- Ca4In3Ge4 (space group C2/m): r2SCAN formation energy per atom -0.59 eV per atom
- tetragonal Sr2PtGa10 (space group I4/mmm, no. 139): r2SCAN unscreened free-electron (Drude) plasma energy 4.77 eV, lowest of the three principal unscreened plasma energies 3.04 eV, lowest plasmon frequency 13.45 eV, total solar absorptance of an opaque surface 37 %, luminous transmittance of a 10 nm thick film 20 %, hyperbolic bandwidth 0.00 eV
- LiCd2GaSe4 (space group I-4): r²SCAN+rVV10 band gap pressure coefficient 67.8 meV/GPa, calculated band-gap deformation potential dE_g/d ln V -3.20 eV, calculated rate of change of the minimum vertical gap with the natural logarithm of volume -3.20 eV, B 47.3 GPa
- Sr2Pd2Zn (space group Immm): r2SCAN abs. cross section per particle volume (small sphere in water, 400–700 nm) 30 μm²/μm³, abs. cross section per particle volume (small sphere in water, 700–1350 nm) 8.2 μm²/μm³
- tetragonal In2BiP (space group I-42d, no. 122): HSE06 calculated band gap with SOC 0.06 eV
- trigonal Ac2SiCl2 (space group P-3m1, no. 164): r²SCAN+rVV10 shifted to the HSE06 gap calculated offset of the absorption onset above the band gap 0.07 eV, lowest photon energy with direct absorption coefficient α_dir ≥ 10 μm⁻¹ 1.28 eV, absorption coefficient at 589 nm from direct transitions 23 per μm, ideal PCE at 0.5 μm absorber thickness (direct transitions only) 29.2 %
- monoclinic K2PuSnS4 (space group P2/m, no. 10): r²SCAN+rVV10 largest local spin moment inside an integration sphere 4.28 μB
- tetragonal Ba2Ag3BiSb4 (space group P-4m2, no. 115), 121Sb Mössbauer parameters: r²SCAN+rVV10 mean isomer shift δ with respect to InSb -0.73 mm/s